Computed values

Q: What does r2SCANh give for TiGeWO6 (P1)?
A: The V/N is 11.8 Å³/atom.